NiGe [#194]
functional: r²SCAN
ρ_calc: 7.93 g/cm3
signed distance to the hull of all other phases (positive above): 28 meV per atom
energy of cohesion: 4.50 eV per atom
N(EF): 0.44 per eV per atom

Sc3Al8Ge [Pmmm], no spin
functional: r²SCAN
ρ_calc: 3.43 g/cm3
energy of cohesion: 4.18 eV per atom
N(EF): 0.314 per eV per atom

In11S16 [#115]
functional: r²SCAN
ρ_calc: 4.54 g/cm3
signed distance to the hull of all other phases (positive above): 18 meV per atom
energy of cohesion: 3.46 eV per atom
N(EF): 0.14 per eV per atom

CuCsO [#142]
functional: r2SCAN+U
ρ_calc: 4.84 g/cm3
signed distance to the hull of all other phases (positive above): 41 meV per atom

NiCs5O4 [#61]
functional: r2SCAN+U
ρ_calc: 4.74 g/cm3
signed distance to the hull of all other phases (positive above): 40 meV per atom

Be5Si2N6 [#15]
functional: r²SCAN
ρ_calc: 3.05 g/cm3
signed distance to the hull of all other phases (positive above): 37 meV per atom
energy of cohesion: 5.68 eV per atom

VAlO4 [#109]
functional: r²SCAN
ρ_calc: 4.24 g/cm3
signed distance to the hull of all other phases (positive above): 90 meV per atom
energy of cohesion: 6.03 eV per atom

V6CoAl [Pm-3]
functional: r²SCAN
ρ_calc: 6.30 g/cm3
signed distance to the hull of all other phases (positive above): 62 meV per atom
energy of cohesion: 4.70 eV per atom
N(EF): 1.06 per eV per atom